Calculations on the zirconium interstitial in elemental silicon (charge +1, spin 3/2, about Td symmetry, nucleus: Si with 4 Si at 2.32 to 2.35 Å, 4.84 Å from the atom with the most spin, mean of 4 alike) with PBEsol on HSE06 geometries yield an atomic spin population (Voronoi partitioning) of 0.020 electrons.
Calculations on As on N's site in beta-Si3N4 [P63/m] (charge -3, spin 1/2, on the N site with 3 Si at a mean 1.74 Å, about C1 symmetry, nucleus: Si with 3 N at 1.78 to 1.84 Å and 1 As at 2.33 Å, 2.33 Å from the atom with the most spin) with DD-PBE0 on HSE06 geometries (remark: this charge is never the stable one) yield an atomic spin population (Voronoi partitioning) of 0.167 electrons.
Calculations on carbon substituting for oxygen complexed with carbon substituting for silicon in low quartz (silicon dioxide) (charge -1, spin 1/2, about C1 symmetry, nucleus: Si with 3 O at 1.63 to 1.66 Å and 1 C at 1.85 Å, 1.85 Å from the atom with the most spin) with PBEsol on HSE06 geometries (remark: this charge is never the stable one) yield an atomic spin population (Voronoi partitioning) of 0.032 electrons.
With DD-PBE0 on HSE06 geometries, we obtain for magnesium substituting for silicon complexed with the hydrogen interstitial in 4H-carborundum (4H polytype, charge +1, spin 1, on the quasi-cubic site of Si, about Cs symmetry, nucleus: Si with 4 C at 1.87 to 1.89 Å, 1.87 Å from the atom with the most spin, mean of 2 alike) an atomic spin population (Voronoi partitioning) of 0.009 electrons.
Calculations on arsenic substituting for oxygen in monoclinic hafnium dioxide (charge +2, spin 1/2, on the O site with 3 Hf at a mean 2.08 Å, about C1 symmetry, nucleus: Hf with 6 O at 2.02 to 2.29 Å and 1 As at 2.83 Å, 2.83 Å from the atom with the most spin) with r2SCAN on HSE06 geometries (remark: this charge is never the stable one) yield an atomic spin population (Voronoi partitioning) of 0.096 electrons.